{"compound": "MAX-phase Mo2GaC", "system": "-1% biaxial strain in the (0001) plane", "method": "DFT-HSE06", "density of states within about 0.2 eV of the Fermi level [states/eV per atom]": 0.426, "energy relative to the unstrained cell [meV/atom]": 1.752, "mean in-plane stress, positive in tension [GPa]": -2.770}